Simulation summary

Al$_{2}$CS [No. 122] by WC => theoretical min. direct gap 1.568 eV
MnSe(11-20) slab [No. 194], 9.4 Å film by DFT (PBEsol) (remark: not the ground state) => mean nearest-neighbour distance 2.517 Å, vertical distance between the film's topmost and bottommost nuclei 7.752 Å, minimum interatomic distance 2.494 Å
AlB$_{3}$P$_{4}$ [No. 160], N replacing P (NP) (site 3 of 4), 1 in 16 by r2SCAN+D3(BJ) (remark: doubtful: it includes the strain energy of another functional's geometry) => substitution energy -2.71 eV
Cd3HgSeTe3 [Cm], (010) surface, 11.3 Å film by HISS => valence band maximum below the vacuum level 6.00 eV
Co$_{2}$Si$_{2}$Zr [No. 139], Hf replacing Co (HfCo), 1 in 10 by DFT (PBEsol) => substitution energy 2.19 eV
Fe$_{3}$Ni$_{2}$Pt$_{4}$(100) slab [No. 12], 7.8 Å film by DFT (r2SCAN) => surface energy σ 2.14 J/m2
A15 Nb$_{3}$Te by TM => average DOS within approximately ±0.4 eV of the Fermi level 0.516 states/eV per atom
Ba$_{6}$Ga$_{2}$O [No. 14], Cs replacing Ba (CsBa) (site 1 of 3), 1 in 24 by DFT (PBEsol) => substitution energy 0.87 eV
BaGe$_{2}$Mg$_{4}$Si [No. 123], neutral Ge vacancy defect (VGe), 32-atom cell, from the pure elements by AM05 (remark: doubtful: it includes the strain energy of another functional's geometry) => formation energy E$_{f}$ 1.81 eV
BrCsHgI$_{2}$(010) slab [No. 11], 16.8 Å film by DFT (PBEsol) => EA 3.83 eV
HgS$_{2}$Zn [No. 8] by HISS => theoretical band gap 1.96 eV
Ag$_{3}$Al(001) slab [No. 15], 11.7 Å film by HSEsol => average DOS within approximately ±0.2 eV of the Fermi level 0.250 states/eV per atom
Cu2Sb-type AlGeMn by PBEsol+DMFT => highest long-lived on-site d-electron moment in the paramagnetic (PM) phase 2.118 μB, maximum instantaneous local moment of a d shell 2.689 μB
CaIn$_{2}$Pd$_{4}$, (100) slab, about 12 Å thick (on the ordered crystal's own axes), with Sr for the outermost Ca by DFT (r2SCAN) => workfunction 3.47 eV
FeNbO$_{6}$Pb$_{2}$ [No. 38], neutral Pb vacancy defect (VPb), 30-atom cell, from the pure elements by DFT (r2SCAN) (remark: not the ground state; doubtful: it includes the strain energy of another functional's geometry) => formation energy E$_{f}$ 2.79 eV
O$_{5}$TiW(010) slab [No. 8], 9.4 Å film by hybrid DFT (HSE06) => EA 4.95 eV
AuCo$_{2}$Zr$_{3}$ [No. 123], neutral Zr vacancy defect (VZr) (13-fold site), 24-atom cell, from the pure elements by PET-OMat-S (machine-learned potential) => formation energy E$_{f}$ 1.88 eV
Au$_{2}$RhSc [No. 119], Pd replacing Au (PdAu) (site 2 of 2), 1 in 16 by rev-vdW-DF2 => average DOS within approximately ±0.4 eV of the Fermi level 0.552 states/eV per atom
Ba$_{2}$InSe$_{5}$Y [No. 4], As replacing Se (AsSe) (next to 1 Y), 1 in 20 by HISS => theoretical HOMO-LUMO gap 1.299 eV, net spin magnetic moment per cell 1 μB, largest atomic spin magnetic moment 0.522 μB
Mn2CoZn [P4mm], (110) surface, 6.0 Å film by DFT (PBEsol) => mean nearest-neighbour distance 2.376 Å, vertical distance between the film's topmost and bottommost nuclei 4.329 Å, minimum interatomic distance 2.248 Å
Se$_{3}$Sn$_{2}$ [No. 166], 2D form, 2 layers by mTASK => average DOS within approximately ±0.2 eV of the Fermi level 0.292 states/eV per atom
Bi3AsS3 [P21/m], Sn substituting for As, 1 in 4 by SCAN+rVV10 (remark: doubtful: it includes the strain energy of another functional's geometry) => substitution energy 1.09 eV
CuNb$_{3}$Ru$_{4}$ [No. 139], neutral Nb vacancy defect (VNb) (8-fold site), 32-atom cell, from the pure elements by DFT (r2SCAN) => formation energy E$_{f}$ 3.34 eV
As$_{5}$Ga$_{4}$In$_{2}$P [No. 156], Pb replacing In (PbIn) (next to 1 As and 3 P), 25% Pb by r2SCAN+rVV10 => theoretical HOMO-LUMO gap 0.000 eV
BrF$_{2}$HgRb(110) slab [No. 11], 7.8 Å film by DFT (LDA) => EA 3.91 eV
CrIrNi, (010) slab, about 8 Å thick (on the ordered crystal's own axes), with V for the outermost Cr by MS1 => workfunction 5.12 eV
Ba2V2O7 [C2/m] by vdW-DF3-opt2 => harmonic mean of the directional hole effective masses 2.855 m_0
K3NaFe2O8 [P-3m1], Co substituting for Fe, 1 in 6 by DD-RSH-CAM => largest atomic spin magnetic moment 3.090 μB
Ca$_{2}$SnTe$_{3}$(100) slab [No. 71], 8.9 Å film by DFT (PBEsol) (remark: doubtful) => surface energy σ 0.47 J/m2
In5N2AsSb2 [Cm], (010) surface, 4.0 Å film by DFT (r2SCAN) => mean nearest-neighbour distance 2.270 Å, vertical distance between the film's topmost and bottommost nuclei 3.888 Å, minimum interatomic distance 2.061 Å
Bi$_{2}$CaPd$_{4}$(100) slab [No. 136], 12.0 Å film by TM => theoretical band gap 0.00 eV
AsCuSSi [No. 160] by DFT (PBEsol) => lowest zone-center optical phonon frequency (negative if imaginary) 70.68 cm⁻¹